Calculations on a cluster of 2 bismuth atoms on an octahedrally coordinated (1T) SnS2 monolayer (lowest flat-lying form) with r2SCAN+rVV10 yield a shortest Bi-Bi distance in the cluster of 2.86 Å, a shortest adsorbate–S(surface) distance of 2.58 Å, a net Bader charge of the cluster of 0.72 e, a net Hirshfeld spin moment of the cluster of 0.0 Bohr magnetons and an energy to detach the cluster from the support with its shape held frozen (positive if bound) of 0.53 eV.